Relaxed structures from a DFT study of these cases:
- an O vacancy with added S near the interface of amorphous HfO2 on amorphous InGa3Zn2O8
- an O vacancy near the interface of amorphous HfO2 on amorphous InGa3Zn2O8

They can include metastable forms and reference structures, such as a clean host or a free molecule. Learned potentials proposed many of the starting structures, and made any amorphous part.

A periodic cell (Ga30Hf40In10O159SZn20, charge +5, net moment 1 μB), relaxed in r2SCAN:
260
Lattice="11 0 0 0 11 0 0 0 25.96" pbc="T T T"
O 6.399 8.356 -0.001
Ga 0.917 4.898 0.228
O 0.642 1.388 0.473
Ga 1.879 9.363 0.585
O 4.582 5.733 0.75
O 4.44 10.95 0.655
O 0.675 7.995 0.798
O 3.523 8.462 0.932
Zn 4.872 1.86 0.969
O 10.313 5.846 0.982
In 9.711 2.442 1.063
O 7.758 9.936 1.366
O 1.882 5.587 1.709
O 7.296 5.878 1.72
Zn 7.334 0.826 1.785
Zn 7.196 7.961 1.797
In 9.844 9.852 1.901
Zn 5.792 4.586 2.039
O 1.048 10.352 1.966
O 3.235 1.974 2.102
Ga 4.614 9.774 2.115
Ga 1.448 1.323 2.183
O 6.261 2.633 2.169
Ga 0.511 6.835 2.327
Zn 2.747 3.849 2.362
In 3.506 6.819 2.445
O 9.21 7.835 2.392
O 9.407 0.88 2.498
O 0.845 3.144 2.552
O 8.941 3.669 2.582
Ga 8.983 5.535 2.576
O 5.36 8.089 2.83
O 5.853 0.064 3.043
O 4.226 4.796 3.305
O 1.706 7.897 3.264
O 3.418 10.192 3.465
O 10.644 5.785 3.606
Zn 4.134 1.05 3.666
Zn 7.556 2.874 3.662
Ga 1.585 9.734 3.749
Ga 0.387 4.153 4.043
O 1.222 0.77 4.076
O 10.309 9.708 4.188
O 8.206 6.066 4.304
In 10.114 0.88 4.528
In 9.094 7.955 4.534
Ga 6.77 10.643 4.56
O 3.676 6.938 4.694
Ga 5.539 7.834 4.689
O 7.142 8.879 4.806
O 8.022 1.033 4.938
O 10.392 2.99 5.101
O 1.875 4.652 5.084
Ga 3.691 5.067 5.078
O 3.71 2.112 5.16
O 6.725 3.564 5.228
Ga 7.342 5.218 5.642
O 1.731 9.441 5.637
O 5.897 6.346 5.739
Ga 2.786 8.008 5.905
In 1.98 1.334 5.993
O 5.881 0.249 6.071
Zn 5.1 2.895 6.157
O 4.575 8.695 6.304
O 9.765 7.908 6.528
Zn 10.978 9.426 6.466
O 10.888 0.464 6.609
Ga 7.469 1.238 6.74
Ga 10.501 3.301 6.904
O 3.985 4.491 6.892
Zn 1.72 5.075 7.043
Ga 4.704 10.342 7.144
O 1.263 2.798 7.344
O 2.096 7.053 7.302
O 10.8 5.042 7.382
O 8.127 5.261 7.351
Zn 5.552 7.237 7.38
O 3.093 0.216 7.453
O 6.282 2.362 7.631
Ga 9.608 6.423 7.583
O 8.332 10.784 7.63
O 9.095 2.32 7.654
Ga 9.938 0.563 8.264
O 7.04 7.713 8.505
Ga 7.477 9.464 8.583
O 0.281 9.879 8.628
In 7.702 3.651 8.701
O 5.75 10.307 8.721
Ga 4.222 4.625 8.805
O 4.47 6.6 8.834
Ga 2.087 10.43 8.813
Zn 1.803 2.48 9.137
Ga 2.687 7.233 9.06
Zn 5.454 1.446 9.195
O 3.345 9.121 9.186
O 9.897 7.027 9.348
O 3.801 2.864 9.429
O 2.426 5.289 9.423
O 6.002 4.608 9.643
O 7.162 1.984 10.045
Ga 10.69 8.676 9.955
O 8.752 9.45 10.018
O 1.985 0.75 10.087
O 9.856 0.946 10.115
In 6.142 6.667 10.206
O 0.457 3.275 10.346
O 1.371 7.737 10.309
Ga 4.565 9.842 10.442
O 8.582 4.327 10.62
Ga 1.362 4.782 10.819
Ga 9.304 6.029 10.784
O 4.89 0.569 10.876
Ga 8.235 0.866 11.019
O 5.938 8.732 11.131
Zn 0.479 0.494 11.245
In 3.648 2.094 11.439
Zn 6.742 3.384 11.441
O 7.935 7.061 11.498
Ga 7.769 8.916 11.486
O 10.876 5.58 11.661
O 4.708 6.432 11.734
O 0.248 9.529 11.715
In 9.976 3.16 11.901
Ga 1.812 8.348 12.045
O 3.466 9.291 12.034
O 2.437 3.951 12.201
O 7.76 10.573 12.305
O 5.101 3.425 12.448
O 8.108 2.135 12.488
Ga 4.011 4.954 12.482
O 0.015 1.516 12.79
Zn 4.981 8.085 12.754
O 2.053 6.655 12.871
O 2.709 1.216 13.028
O 8.764 5.071 13.425
O 10.236 7.771 13.513
Zn 10.389 9.766 13.53
S 7.319 5.492 13.649
Zn 3.072 10.44 13.629
Hf 0.215 5.976 13.694
O 10.941 3.915 13.812
Hf 1.441 2.468 13.935
Hf 7.441 0.826 14.121
O 2.092 8.723 14.226
O 4.231 5.347 14.286
O 4.982 7.999 14.665
O 8.859 10.579 14.729
Hf 3.13 7.031 14.752
O 5.688 1.847 14.876
O 6.936 4.645 14.878
O 0.322 10.502 15.059
O 8.665 2.111 15.181
Hf 4.947 3.676 15.193
O 1.589 5.755 15.221
Zn 9.415 7.725 15.182
O 6.211 10.44 15.212
O 3 3.068 15.343
O 10.107 5.878 15.528
O 3.089 10.814 15.521
O 0.659 1.959 15.718
Hf 9.392 3.98 15.741
Hf 10.001 0.733 16.023
Hf 1.574 9.484 16.191
Hf 4.802 0.491 16.318
O 7.936 7.73 16.277
Hf 6.154 8.689 16.328
O 2.617 7.64 16.642
O 10.852 8.061 16.72
O 0.03 4.044 16.968
Hf 0.719 6.181 17.05
O 5.397 3.997 17.059
Hf 1.914 2.951 17.157
O 8.329 4.451 17.271
O 4.75 9.699 17.423
O 5.41 7.129 17.47
O 10.002 10.387 17.549
O 6.087 1.151 17.728
O 3.567 1.804 17.781
O 9.62 1.925 17.79
Hf 6.796 5.658 17.943
O 2.182 4.821 17.976
Hf 9.027 8.533 17.96
O 7.309 9.6 18.003
O 2.158 10.079 17.963
Hf 3.631 8.099 18.473
O 1.093 1.768 18.594
O 10.747 5.743 18.831
O 8.146 6.859 18.819
Hf 5.324 2.8 18.85
Hf 10.17 3.652 18.913
O 1.66 7.538 19.028
Hf 10.222 0.53 19.218
Hf 6.618 0.047 19.408
Hf 2.737 0.492 19.365
O 6.063 4.75 19.469
O 10.124 8.368 19.62
O 3.847 6.443 19.659
O 7.013 2.131 19.861
Hf 1.821 5.647 19.938
O 4.711 0.952 19.986
O 8.766 4.492 20.006
O 3.517 9.454 20.037
O 8.548 10.8 20.135
O 0.839 10.76 20.187
O 0.738 3.918 20.304
O 4.204 3.424 20.435
O 9.922 2.135 20.476
Hf 9.483 6.413 20.466
Hf 0.906 8.761 20.611
O 6.288 9.805 21.032
O 2.4 1.618 21.148
Hf 4.753 5.311 21.219
O 0.429 6.737 21.293
Hf 7.727 3.298 21.374
O 8.195 7.658 21.404
Hf 0.611 2.316 21.616
O 2.69 5.572 21.748
Hf 4.463 9.056 21.891
Hf 8.236 9.613 21.893
O 6.652 4.892 21.991
O 5.366 7.18 22.011
O 10.392 9.458 21.996
Hf 4.258 2.029 22.053
O 2.361 8.417 22.084
O 9.13 5.467 22.331
O 6.287 2.17 22.503
O 4.261 10.976 22.527
O 4.279 3.987 22.917
O 8.771 2.783 23.02
Hf 7.289 6.643 22.953
Hf 1.713 6.755 23.112
O 0.57 3.502 23.185
O 0.496 0.961 23.281
O 7.324 8.676 23.536
O 8.784 10.751 23.537
Hf 10.778 10.162 23.826
Hf 9.698 4.402 23.955
O 0.439 8.21 24.002
O 4.329 8.922 24.029
O 3.237 1.74 24.058
Hf 7.163 2.167 24.426
O 3.196 6.352 24.404
O 0.386 5.796 24.527
O 5.886 5.949 24.494
O 6.141 0.289 24.639
O 8.648 6.411 24.629
Hf 3.996 10.868 24.575
Hf 1.338 2.195 24.74
Hf 4.21 4.476 24.821
O 1.962 10.35 25.005
O 8.126 3.853 25.181
Hf 7.574 9.965 25.194
O 5.496 2.994 25.404
Hf 10.272 7.369 25.425
Hf 4.724 7.462 25.379
O 10.754 3.516 25.577
O 2.408 3.834 25.587
O 9.685 9.395 25.552
Zn 7.308 5.47 25.822
O 8.23 1.205 25.92

A periodic cell (Ga30Hf40In10O159SZn20, charge +6), relaxed in r2SCAN:
260
Lattice="11 0 0 0 11 0 0 0 25.96" pbc="T T T"
O 6.423 8.361 0.013
Ga 0.947 4.89 0.246
O 0.648 1.354 0.466
Ga 1.909 9.338 0.602
O 4.623 5.717 0.744
O 4.471 10.93 0.656
O 0.712 7.966 0.814
O 3.555 8.443 0.936
Zn 4.897 1.842 0.973
O 10.342 5.833 0.992
In 9.736 2.425 1.072
O 7.78 9.927 1.391
O 1.91 5.566 1.731
O 7.323 5.861 1.719
Zn 7.357 0.82 1.804
Zn 7.218 7.943 1.805
In 9.864 9.835 1.924
Zn 5.832 4.561 2.045
O 1.068 10.331 1.974
O 3.249 1.951 2.096
Ga 4.646 9.755 2.118
Ga 1.464 1.3 2.176
O 6.288 2.608 2.178
Ga 0.544 6.819 2.349
Zn 2.764 3.821 2.388
In 3.541 6.795 2.44
O 9.226 7.817 2.399
O 9.428 0.866 2.506
O 0.849 3.116 2.532
O 8.959 3.655 2.583
Ga 9.003 5.522 2.583
O 5.388 8.069 2.829
O 5.875 0.045 3.05
O 4.267 4.766 3.292
O 1.733 7.885 3.288
O 3.446 10.177 3.465
O 10.66 5.77 3.613
Zn 4.163 1.036 3.658
Zn 7.585 2.857 3.673
Ga 1.62 9.727 3.754
Ga 0.384 4.122 4.021
O 1.238 0.754 4.074
O 10.314 9.691 4.213
O 8.224 6.033 4.317
In 10.13 0.865 4.532
In 9.095 7.933 4.537
Ga 6.789 10.62 4.565
O 3.703 6.903 4.675
Ga 5.556 7.806 4.687
O 7.153 8.855 4.819
O 8.043 1.003 4.95
O 1.905 4.607 5.02
O 3.734 2.104 5.145
O 10.372 2.976 5.083
Ga 3.724 5.033 5.059
O 6.749 3.522 5.246
O 1.751 9.43 5.642
Ga 7.354 5.182 5.652
O 5.915 6.316 5.737
Ga 2.79 7.975 5.864
In 2.002 1.338 5.976
O 5.899 0.229 6.074
Zn 5.117 2.864 6.165
O 4.58 8.664 6.286
Zn 10.975 9.423 6.421
O 9.751 7.907 6.534
O 10.904 0.462 6.616
Ga 7.489 1.214 6.746
Ga 10.47 3.287 6.885
O 3.993 4.468 6.869
Zn 1.71 5.037 6.959
Ga 4.706 10.312 7.116
O 2.09 7 7.246
O 1.256 2.818 7.289
O 10.799 5.03 7.329
O 3.116 0.219 7.437
O 8.13 5.214 7.367
Zn 5.577 7.217 7.372
Ga 9.6 6.395 7.547
O 6.292 2.324 7.647
O 9.094 2.3 7.679
O 8.344 10.763 7.662
Ga 9.956 0.543 8.275
O 7.062 7.66 8.518
Ga 7.513 9.405 8.572
O 0.272 9.879 8.623
In 7.672 3.619 8.744
O 5.768 10.228 8.696
Ga 4.218 4.623 8.776
O 4.464 6.596 8.806
Ga 2.083 10.436 8.774
Ga 2.676 7.207 8.994
Zn 1.766 2.515 9.081
O 3.313 9.096 9.129
Zn 5.469 1.421 9.184
O 3.766 2.858 9.344
O 9.894 6.988 9.313
O 2.431 5.288 9.445
O 5.977 4.603 9.629
Ga 10.675 8.649 9.908
O 1.941 0.777 10.026
O 8.786 9.391 10.035
O 9.842 0.933 10.142
O 7.117 1.996 10.122
In 6.111 6.633 10.219
O 1.341 7.686 10.249
O 0.416 3.308 10.291
Ga 4.618 9.782 10.333
O 8.552 4.293 10.673
Ga 9.239 6.006 10.713
O 4.844 0.518 10.806
Ga 1.297 4.82 10.791
Ga 8.209 0.84 11.021
O 5.958 8.686 11.122
Zn 0.493 0.525 11.26
In 3.599 2.067 11.299
O 7.925 7.004 11.527
Ga 7.788 8.857 11.499
Zn 6.743 3.389 11.619
O 10.785 5.586 11.66
O 4.609 6.43 11.703
O 0.343 9.532 11.706
In 9.975 3.11 11.855
Ga 1.877 8.356 11.912
O 3.512 9.269 11.91
O 4.923 3.373 12.341
O 2.276 4.037 12.258
O 7.743 10.525 12.302
Ga 3.931 4.937 12.438
O 8.16 2.068 12.516
Zn 4.965 8.046 12.742
O 0.039 1.565 12.819
O 2.608 1.27 12.876
O 1.893 6.74 12.885
Zn 3.181 10.539 13.383
O 6.889 4.526 13.515
Hf 0.08 6.076 13.637
O 10.168 7.824 13.646
Zn 10.774 9.763 13.566
Hf 1.508 2.598 13.892
O 10.838 3.987 13.899
Hf 7.582 0.722 14.106
O 4.062 5.396 14.24
O 2.299 8.867 14.153
S 7.409 5.754 14.265
O 8.897 5.378 14.621
Hf 2.991 7.057 14.725
O 4.895 8.012 14.653
O 9.069 10.407 14.683
O 5.887 1.945 14.79
Hf 5.112 3.818 15.052
O 3.299 0.268 15.216
O 8.794 1.913 15.206
Zn 9.326 8.339 15.239
O 0.56 10.383 15.236
O 3.084 3.165 15.275
O 1.236 6.053 15.288
O 6.342 10.482 15.255
O 6.588 5.511 15.554
O 0.635 2.109 15.692
Hf 9.614 3.669 15.817
Hf 10.18 0.589 16.037
Hf 2.286 9.826 16.134
Hf 4.997 0.708 16.226
O 7.829 7.896 16.27
Hf 5.996 8.682 16.307
O 2.593 7.737 16.665
O 10.38 7.706 16.837
O 5.369 3.824 16.985
O 0.145 4.279 16.962
Hf 2.03 3.084 17.141
O 4.373 9.749 17.073
O 8.446 4.386 17.202
Hf 0.816 6.439 17.296
O 5.374 7.155 17.546
O 9.752 10.358 17.563
O 9.784 1.97 17.686
O 6.128 1.119 17.776
O 3.595 1.841 17.784
Hf 6.86 5.591 17.791
O 1.833 10.483 17.88
O 2.292 4.864 18.072
Hf 8.813 8.523 18.086
O 6.981 9.516 18.14
Hf 3.692 7.973 18.54
O 1.135 2.021 18.644
O 8.122 6.76 18.823
Hf 5.345 2.816 18.864
Hf 10.33 3.655 18.933
O 10.846 5.725 18.971
O 1.678 7.527 19.015
Hf 10.224 0.522 19.182
Hf 2.72 0.61 19.358
O 6.078 4.727 19.351
Hf 6.6 0.051 19.503
O 10.114 8.331 19.631
O 3.859 6.424 19.757
O 7.046 2.126 19.872
O 3.612 9.474 19.904
O 4.714 0.981 20.013
O 8.857 4.439 20.003
Hf 1.835 5.609 20.063
O 8.576 10.739 20.107
O 0.813 10.807 20.214
O 9.939 2.097 20.443
O 0.768 3.921 20.45
O 4.228 3.442 20.46
Hf 9.493 6.372 20.496
Hf 0.831 8.782 20.66
O 6.315 9.842 21.145
O 2.411 1.634 21.167
Hf 4.803 5.293 21.261
O 0.451 6.753 21.346
Hf 7.784 3.283 21.36
O 8.21 7.658 21.405
Hf 0.596 2.243 21.655
O 2.73 5.576 21.84
O 6.708 4.893 21.942
Hf 4.463 9.054 21.886
Hf 8.255 9.604 21.944
O 5.398 7.189 22.03
O 2.383 8.439 22.028
O 10.414 9.451 22.038
Hf 4.284 2.03 22.075
O 9.155 5.459 22.348
O 6.318 2.159 22.502
O 4.241 10.967 22.523
O 4.34 3.986 22.941
O 8.823 2.76 23.007
Hf 7.325 6.636 22.97
O 0.586 3.457 23.215
Hf 1.753 6.787 23.16
O 0.54 0.928 23.311
O 7.402 8.649 23.579
O 8.818 10.756 23.57
Hf 10.809 10.156 23.89
Hf 9.738 4.378 23.965
O 0.474 8.217 24.035
O 4.353 8.908 24.015
O 3.272 1.735 24.074
Hf 7.192 2.143 24.422
O 3.222 6.352 24.443
O 0.421 5.789 24.532
O 5.924 5.941 24.491
O 6.161 0.269 24.627
O 8.684 6.385 24.644
Hf 4.02 10.854 24.58
Hf 1.372 2.195 24.761
Hf 4.245 4.466 24.854
O 1.991 10.326 25.022
O 8.155 3.827 25.171
Hf 7.602 9.969 25.231
O 5.531 2.977 25.412
Hf 10.296 7.348 25.449
Hf 4.762 7.456 25.382
O 10.784 3.511 25.599
O 2.439 3.826 25.604
O 9.715 9.381 25.588
Zn 7.341 5.44 25.826
O 8.246 1.181 25.927

A periodic cell (Ga30Hf40In10O159SZn20, charge +4), relaxed in r2SCAN:
260
Lattice="11 0 0 0 11 0 0 0 25.96" pbc="T T T"
Ga 0.91 4.904 0.207
O 0.648 1.406 0.474
Ga 1.873 9.377 0.581
O 4.431 10.956 0.658
O 4.576 5.742 0.752
O 0.644 8.03 0.808
O 3.513 8.467 0.93
Zn 4.869 1.865 0.967
O 10.312 5.858 0.976
In 9.723 2.446 1.069
O 7.75 9.948 1.351
O 1.879 5.594 1.689
O 7.285 5.876 1.721
Zn 7.333 0.833 1.775
Zn 7.184 7.968 1.792
In 9.837 9.849 1.889
Zn 5.782 4.586 2.032
O 1.05 10.367 1.966
O 3.234 1.981 2.108
Ga 4.604 9.78 2.117
Ga 1.449 1.327 2.188
O 6.261 2.635 2.168
Zn 2.735 3.857 2.349
Ga 0.514 6.833 2.315
In 3.507 6.822 2.444
O 9.177 7.834 2.391
O 9.405 0.881 2.5
O 0.84 3.148 2.561
O 8.941 3.677 2.581
Ga 8.978 5.547 2.573
O 5.354 8.096 2.833
O 5.847 0.069 3.047
O 4.212 4.794 3.305
O 1.708 7.895 3.256
O 3.408 10.194 3.467
O 10.646 5.79 3.599
Zn 4.124 1.051 3.674
Zn 7.556 2.881 3.661
Ga 1.569 9.732 3.749
O 1.221 0.773 4.086
Ga 0.379 4.155 4.055
O 10.319 9.7 4.157
O 8.213 6.062 4.312
In 10.114 0.868 4.534
In 9.097 7.958 4.534
Ga 6.763 10.647 4.565
O 3.676 6.934 4.699
Ga 5.54 7.837 4.694
O 7.143 8.883 4.802
O 8.022 1.03 4.947
O 10.387 2.984 5.109
O 1.864 4.65 5.101
Ga 3.678 5.061 5.08
O 3.707 2.104 5.177
O 6.715 3.567 5.224
Ga 7.344 5.215 5.649
O 1.724 9.432 5.634
O 5.906 6.352 5.743
Ga 2.79 8.008 5.909
In 1.976 1.321 6.012
O 5.88 0.243 6.082
Zn 5.101 2.89 6.17
O 4.576 8.695 6.309
O 9.768 7.9 6.526
Zn 10.996 9.405 6.515
O 10.882 0.446 6.613
Ga 7.474 1.227 6.754
Ga 10.5 3.29 6.915
O 3.986 4.49 6.893
Zn 1.725 5.069 7.075
Ga 4.708 10.336 7.166
O 2.095 7.058 7.306
O 1.255 2.777 7.369
O 10.8 5.035 7.371
O 8.129 5.249 7.355
Zn 5.55 7.228 7.389
O 3.089 0.2 7.467
O 6.287 2.355 7.64
Ga 9.608 6.415 7.586
O 8.335 10.768 7.635
O 9.094 2.308 7.665
Ga 9.939 0.55 8.277
O 7.041 7.7 8.508
Ga 7.482 9.451 8.597
O 0.292 9.86 8.631
In 7.7 3.645 8.726
O 5.763 10.3 8.732
Ga 4.217 4.614 8.815
O 4.467 6.596 8.841
Ga 2.093 10.426 8.846
Ga 2.691 7.23 9.065
Zn 5.463 1.452 9.217
Zn 1.776 2.467 9.179
O 3.36 9.12 9.2
O 9.92 7.017 9.344
O 3.794 2.852 9.435
O 2.411 5.278 9.402
O 5.991 4.608 9.64
Ga 10.695 8.672 9.978
O 8.765 9.419 10.018
O 1.961 0.735 10.119
O 9.857 0.908 10.122
O 7.158 2.001 10.078
In 6.148 6.656 10.219
O 1.383 7.737 10.309
O 0.432 3.281 10.367
Ga 4.571 9.831 10.471
O 8.584 4.332 10.615
Ga 1.37 4.772 10.829
Ga 9.325 6.022 10.779
O 4.89 0.563 10.879
Ga 8.246 0.883 11.041
O 5.956 8.728 11.148
Zn 0.455 0.475 11.304
In 3.671 2.099 11.461
Zn 6.785 3.424 11.515
O 7.946 7.045 11.487
Ga 7.793 8.908 11.498
O 10.888 5.576 11.673
O 4.696 6.448 11.728
O 0.239 9.496 11.748
In 9.972 3.222 11.991
Ga 1.819 8.345 12.05
O 3.474 9.281 12.058
O 2.479 3.948 12.174
O 7.781 10.563 12.318
O 8.114 2.117 12.51
O 5.114 3.424 12.482
Ga 4.036 4.962 12.49
O 0.036 1.57 12.803
Zn 5.005 8.08 12.778
O 2.042 6.658 12.875
O 2.742 1.192 13.042
O 8.895 4.829 13.442
O 10.063 7.704 13.467
S 7.427 5.478 13.63
Hf 0.207 5.987 13.719
Zn 10.368 9.611 13.651
Zn 3.054 10.415 13.672
O 0.071 3.942 13.868
Hf 1.493 2.457 13.962
Hf 7.462 0.814 14.142
O 2.044 8.71 14.24
O 4.248 5.374 14.288
Zn 8.703 7.253 14.684
O 4.992 8.022 14.688
Hf 3.139 7.056 14.766
O 8.858 10.573 14.784
O 5.719 1.861 14.877
O 7.028 4.671 14.974
O 0.354 10.515 15.024
O 8.701 2.114 15.181
Hf 5.024 3.716 15.168
O 1.593 5.788 15.233
O 6.196 10.453 15.218
O 3.061 3.076 15.35
O 10.053 5.932 15.525
O 3.128 10.746 15.562
O 0.739 1.916 15.737
Hf 9.3 4.034 15.679
Hf 10.041 0.744 16.019
Hf 1.515 9.455 16.237
Hf 4.798 0.541 16.308
O 7.888 7.671 16.279
Hf 6.17 8.742 16.385
O 2.68 7.68 16.649
O 10.946 8.046 16.762
O 10.995 4.026 16.917
Hf 0.678 6.157 17.024
O 5.422 4.023 17.051
Hf 1.921 2.961 17.153
O 8.379 4.408 17.351
O 5.411 7.181 17.515
O 10.143 10.369 17.523
O 4.843 9.792 17.558
O 6.123 1.205 17.695
O 3.584 1.821 17.775
O 9.617 1.873 17.803
Hf 9.139 8.491 17.834
Hf 6.816 5.683 17.905
O 7.434 9.635 17.918
O 2.162 4.834 17.965
O 2.195 10.058 17.983
Hf 3.638 8.129 18.484
O 1.117 1.769 18.588
Hf 5.343 2.821 18.831
O 10.735 5.746 18.82
O 8.187 6.869 18.773
Hf 10.113 3.653 18.861
O 1.672 7.554 19.049
Hf 10.208 0.501 19.223
Hf 6.603 0.026 19.33
Hf 2.741 0.503 19.352
O 6.077 4.786 19.443
O 10.129 8.395 19.583
O 3.841 6.448 19.656
O 7.008 2.132 19.854
Hf 1.807 5.654 19.92
O 4.716 0.958 19.964
O 8.776 4.506 20.039
O 3.483 9.464 20.073
O 8.515 10.815 20.12
O 0.844 10.779 20.199
O 0.719 3.927 20.277
O 4.226 3.434 20.424
Hf 9.479 6.438 20.445
O 9.916 2.134 20.455
Hf 0.921 8.773 20.589
O 6.264 9.792 20.977
O 2.407 1.636 21.144
Hf 4.751 5.325 21.196
O 0.42 6.754 21.281
Hf 7.718 3.293 21.358
O 8.167 7.668 21.376
Hf 0.61 2.338 21.577
O 2.679 5.572 21.736
Hf 4.46 9.067 21.887
Hf 8.207 9.621 21.855
Hf 4.262 2.036 22.035
O 6.652 4.899 21.977
O 5.354 7.186 22.009
O 10.363 9.464 21.972
O 2.353 8.426 22.099
O 9.131 5.518 22.347
O 6.286 2.174 22.509
O 4.276 10.988 22.529
O 4.274 3.991 22.906
Hf 7.281 6.651 22.94
O 8.772 2.793 23.005
Hf 1.704 6.763 23.093
O 0.558 3.506 23.169
O 0.483 0.966 23.267
O 7.289 8.691 23.51
O 8.756 10.758 23.515
Hf 10.748 10.172 23.792
Hf 9.694 4.41 23.933
O 0.424 8.223 23.991
O 4.32 8.935 24.034
O 3.229 1.749 24.051
Hf 7.164 2.183 24.422
O 3.184 6.357 24.399
O 0.376 5.808 24.518
O 5.871 5.955 24.486
O 8.625 6.454 24.638
Hf 3.991 10.881 24.572
O 6.136 0.305 24.652
Hf 1.328 2.195 24.721
Hf 4.203 4.481 24.804
O 1.964 10.366 25.005
O 8.108 3.885 25.149
Hf 7.561 9.964 25.175
O 5.489 3.005 25.405
Hf 10.264 7.381 25.412
Hf 4.711 7.467 25.37
O 9.667 9.408 25.533
O 10.742 3.524 25.566
O 2.399 3.839 25.572
Zn 7.298 5.493 25.816
O 8.238 1.234 25.917
O 6.392 8.356 25.953
